DFT-r2SCAN predicts that Y₂Co₂Sn (space group C2/c) has a plasma energy ħω_p of 1.91 eV, a Fermi velocity v_F (rms) of 2.56 ×10⁵ m/s, a ρλ of 39.2 ×10⁻¹⁶ Ω m², a minimum plasma frequency of 1.79 eV, a maximum plasma energy ħω_p of 2.01 eV and a ρλ along the most favorable axis of 36.3 ×10⁻¹⁶ Ω m². DFT-r2SCAN gives Y₂Rh₃PdIn₂ (space group P3m1) a plasma energy ħω_p of 3.83 eV, a Fermi velocity v_F (rms) of 4.46 ×10⁵ m/s, a ρλ of 16.3 ×10⁻¹⁶ Ω m², a minimum plasma frequency of 3.09 eV, a maximum plasma energy ħω_p of 4.15 eV and a ρλ along the most favorable axis of 14.7 ×10⁻¹⁶ Ω m². DFT-r2SCAN gives Sr5Mg19Si12 (space group P-62m) a plasma energy ħω_p of 0.69 eV, a Fermi velocity v_F (rms) of 2.73 ×10⁵ m/s, a ρλ of 311 ×10⁻¹⁶ Ω m², a minimum plasma frequency of 0.51 eV, a maximum plasma energy ħω_p of 0.94 eV and a ρλ along the most favorable axis of 164 ×10⁻¹⁶ Ω m². DFT-r2SCAN predicts that Mg2Ni3Ir (space group P63/mmc) has a plasma energy ħω_p of 3.31 eV, a Fermi velocity v_F (rms) of 3.51 ×10⁵ m/s, a ρλ of 18.0 ×10⁻¹⁶ Ω m², a minimum plasma frequency of 2.21 eV, a maximum plasma energy ħω_p of 3.74 eV and a ρλ along the most favorable axis of 14.2 ×10⁻¹⁶ Ω m².